Simulation summary

Within PBEsol on r2SCAN+rVV10 geometries, perovskite-type CaTiO3 in which barium replaces 6 of the calcium atoms and zirconium replaces 6 of the titanium atoms in 8 formula units (one SQS realization, zero-stress geometry, s.g. P1, a ≤ b ≤ c in pseudocubic notation) (remark: not checked against measurements) is found to have an average Born effective charge of Zr along the a axis of 6.14 e, an average Z*bb(Zr) of 6.18 e, an average Born effective charge of Zr along the c axis of 5.99 e, an average Born effective charge of Ti along the a axis of 6.01 e, an average Z*bb(Ti) of 5.91 e and an average Born effective charge of Ti along the c axis of 5.06 e.